DFT results

r2SCAN meta-GGA predicts that Hf0.5Zr0.5O2 in the polar orthorhombic Pca2_1 phase ((111)-oriented film at -2% epitaxial strain, biaxial, one Hf16Zr16O64 special quasirandom structure, uniform switching through the Pbcm phase, oxygen ions passing through the cation planes) (remark: not checked against measurements) has a switching barrier of 146.0 meV per formula unit and a spontaneous polarization (half the charge switched along c) of 66.5 μC/cm². HSE06 on r2SCAN+rVV10 geometries predicts that germanium-doped Hf0.5Zr0.5O2 in the polar Pca2_1 phase, Ge on 6.25% of cation sites ((111) film with ε_xx = ε_yy = -2% in the film plane, one Hf15Zr15Ge2O64 SQS supercell, all polar units switched together via the tetragonal phase) (remark: not checked against measurements; the path passes a structure below both polar states; the tetragonal structure is distorted) has a switching barrier of 10.6 meV per formula unit. HSE06 on r2SCAN+rVV10 geometries predicts that wurtzite Al0.67Sc0.33N doped with 16.7% La on the cation sites ((0001)-oriented film at +3% epitaxial strain, biaxial, one Al24Sc16La8N48 special quasirandom structure, uniform switching through the hexagonal layered (h-BN-type) phase) (remark: not checked against measurements) has a switching barrier of 145.6 meV per formula unit. GGA-PBEsol gives B-substituted wurtzite AlN (25% of all cation sites) with neighboring c-plane cation layers filled one by one (unstressed, Al36B12N48 simulation cell, polarization switching of 48 f.u. along the lowest unconstrained path identified) (remark: not checked against measurements) a switching barrier of 63.5 meV per formula unit.